Task: estimate the DFT (PBE) result for PdCdSi (space group Fmmm, no. 69) (under 1.5 GPa pressure).
Answer: DOS near EF (about ±0.2 eV) 0.330 states/eV per atom

Task: estimate the DFT (PBEsol) result for Si₅C₃Ge₂ (space group R3m, no. 160) (+1% biaxial strain parallel to (0001), zero out-of-plane strain).
Answer: DOS near EF (about ±0.2 eV) 0.228 states/eV per atom

Q: What does rSCAN give for CoNiZnSn (space group P4mm)?
A: The DOS near EF (about ±0.2 eV) is 0.457 states/eV per atom, the mean Fermi speed is 5.322 10⁵ m/s, the DOS spin polarization near EF is -8.69 % and the highest spin moment of any atom is 1.053 Bohr magnetons.

Q: What does DFT (PBE) give for Ga3NAs2 (space group P3m1) (+1% uniaxial strain along [0001])?
A: The DOS near EF (about ±0.2 eV) is 0.108 states/eV per atom, the strain-induced change in total energy is 0.832 meV per atom and the uniaxial stress (tension positive) is 1.445 GPa.